| Formula | Space group | Method | Result |
|---|---|---|---|
| Ti2CoRhAs2 | Pm | r2SCAN | effective mass of holes in the b direction 0.70 mₑ; hole effective mass at 4° from the a axis 1.1 mₑ; effective mass of holes at 4° to the ab-plane normal 8.0 mₑ |
| Rb2NpPu2Se6 | No. 12 | HSE06 | theoretical E_gap 1.76 eV |
| γ-lithium boronitride | - | r2SCAN | main component V_zz of the EFG tensor at B -3.53 ×10²¹ V/m²; asymmetry parameter of the electric field gradient at B 0.01; B NQCC (absolute value) 3.46 MHz; highest NQR transition frequency for B 1.73 MHz; main component V_zz of the EFG tensor at N 1.07 ×10²¹ V/m²; asymmetry parameter of the electric field gradient at N 0.04 |
| Rb3MnBr5 | No. 140 | r2SCAN+U+rVV10 | maximum spin moment within an atomic sphere 4.39 Bohr magnetons |
| LuSBr | No. 59 | r2SCAN+rVV10 | compression modulus 28 GPa |
| Cs2AgAlCl6 | No. 164 | r2SCAN+rVV10 | mean Bader charge on cesium atoms 0.88 e; mean Bader charge on silver atoms 0.59 e; mean Bader charge on aluminum atoms 2.47 e; mean Bader charge on chlorine atoms -0.80 e |
| C11H12N2O | P21 | r2SCAN+rVV10 shifted to the HSE06 gap | threshold energy for direct absorption of 1 per micrometer 4.51 eV; theoretical optical absorption onset relative to E_g 0.02 eV; threshold energy for direct absorption of 10 per micrometer 4.67 eV; linear absorption coefficient (direct transitions, 589 nm) 0.00 per μm; theoretical maximum power conversion efficiency of a 0.5 μm thick solar cell from direct absorption 0.0 % |
| SrRhZnIn | No. 160 | r2SCAN | bare intraband plasma frequency ħω_p 3.81 eV; lowest unscreened intraband plasma energy over electric-field directions 1.70 eV; lowest bulk plasmon energy 11.21 eV; Q_LSP (−ε′/ε″) at 633 nm 0.62; solar absorptance α_s (opaque) 36 %; visible light transmittance of a 10 nm film 34 % |
| LaPdPtGa2 | No. 129 | r2SCAN | first-neighbor distance r(Pt–Ga) 2.49 angstrom; first-neighbor distance r(Pd–Ga) 2.52 angstrom; first-neighbor distance r(La–Ga) 3.32 angstrom |
| KOsO4 | No. 88 | r2SCAN | basal-plane hole effective mass 14 mₑ |
| LaMgAl | P63mc | r2SCAN | Fermi-level DOS projected onto La 5d orbitals (per eV per La atom) 0.28; Fermi-level DOS projected onto La 4f orbitals (per eV per La atom) 0.018; Fermi-level DOS projected onto Al 3p orbitals (per eV per Al atom) 0.21 |
| TiIBr | No. 31 | r2SCAN+U+rVV10 shifted to the HSE06 gap | refractive index along the a axis at 589 nm 2.22; refractive index n_b at 589 nm 2.16; c-axis refractive index at 589 nm 2.07 |
| V4O7F5 | No. 1 | r2SCAN+U | number of electrons in occupied 3d states per V atom 2.8; occupied V 3d band centre relative to the VBM -4.53 eV; number of electrons in occupied 2p states per O atom 4.6; occupied O 2p band centre relative to the VBM -3.62 eV; number of electrons in occupied 2p states per F atom 5.6; occupied F 2p band centre relative to the VBM -4.46 eV |
| LaCo2AsN | No. 63 | r2SCAN | volume dependence of the magnetic moment, ∂ln m/∂ln V 1.60; bulk modulus −V(∂P/∂V) 138 GPa |
| K2TlInBr4 | No. 10 | r2SCAN+rVV10 | first-neighbor distance r(K–Br) 3.25 angstrom; first-neighbor distance r(In–Br) 3.31 angstrom; first-neighbor distance r(Tl–Br) 3.32 angstrom |
| CsAgMgS2 | Cmme | r2SCAN+rVV10 | electron effective mass along c 0.40 mₑ; electron effective mass along the b axis 0.45 mₑ; electron m* (∥ a) 0.52 mₑ |